First-principles data

[mBJ] BaPbHf2O6 (I4mm): directional harmonic mean hole mass ⟨1/mh*⟩⁻¹ = 1.201 m_e
[DFT-PBEsol] monoclinic TiSiN2O (Cc) (remark: doubtful): directional harmonic mean hole mass ⟨1/mh*⟩⁻¹ = 1.919 m_e
[DFT-PBEsol] tetragonal BaCaHf2O6 (P4/mmm), in the unit cell of BaSrHf2O6 (remark: doubtful): directional harmonic mean hole mass ⟨1/mh*⟩⁻¹ = 1.281 m_e
[DFT-r2SCAN] zinc-blende ZnS, ε_biax = +2.4% in the (001) plane, all other strains zero: directional harmonic mean hole mass ⟨1/mh*⟩⁻¹ = 0.388 m_e [observed: unstrained ZnS (zincblende, F-43m): hole mass 0.59 m_e (300 K)]
[DFT-PBEsol] tetragonal Ca2AlNbO6 (P4/mmm) (remark: doubtful): directional harmonic mean hole mass ⟨1/mh*⟩⁻¹ = 1.176 m_e
[DFT-r2SCAN] orthorhombic Zr3N2O3 (Cmc21), biaxially strained by -2.25% in the (001) plane: directional harmonic mean hole mass ⟨1/mh*⟩⁻¹ = 1.628 m_e, mean in-plane stress (negative in compression) = -8.905 GPa
[DFT-PBE] Bi2Sb4Te9, sheet, -2% biaxial strain in its plane: directional harmonic mean hole mass ⟨1/mh*⟩⁻¹ = 0.264 m_e, strain energy per atom = 6.078 meV per atom, mean normal membrane stress (tension positive) = -1.530 N/m
[DFT-PBE] AgBP2S6, 2D form, biaxial strain ε∥ = -0.75%: directional harmonic mean hole mass ⟨1/mh*⟩⁻¹ = 0.851 m_e, strain energy per atom = 0.765 meV per atom, mean normal membrane stress (tension positive) = -0.490 N/m
[PBEsol+U] monoclinic ScCu3In2O6 (C2/m), uniaxial [010] strain of +1% (remark: doubtful): directional harmonic mean hole mass ⟨1/mh*⟩⁻¹ = 2.646 m_e
[DFT-r2SCAN] monoclinic Na4FeO3 (Cc), uniaxial [001] strain of -1% (remark: doubtful): directional harmonic mean hole mass ⟨1/mh*⟩⁻¹ = 2.845 m_e
[PBEsol+U] tetragonal hafnium germanate (I41md): directional harmonic mean hole mass ⟨1/mh*⟩⁻¹ = 1.759 m_e
[DFT (LDA)] tetragonal Bi2OSBr2 (P-4m2) (remark: doubtful): directional harmonic mean hole mass ⟨1/mh*⟩⁻¹ = 0.716 m_e
[DFT-PBEsol] Ca2SiO4 (P21/c), -4.5% uniaxial strain along [100] (remark: doubtful): directional harmonic mean hole mass ⟨1/mh*⟩⁻¹ = 4.499 m_e
[DFT-PBEsol] monoclinic ordered Si0.5Ge2.5N4 (Pm), uniaxial [001] strain of +0.75% (remark: doubtful): directional harmonic mean hole mass ⟨1/mh*⟩⁻¹ = 5.187 m_e
[DFT-PBEsol] monoclinic K2La2SiC3O12 (Pm), biaxially strained by +1.5% in the (001) plane (remark: doubtful): directional harmonic mean hole mass ⟨1/mh*⟩⁻¹ = 2.529 m_e
[WC] cubic LaPtSb (F-43m): directional harmonic mean hole mass ⟨1/mh*⟩⁻¹ = 0.094 m_e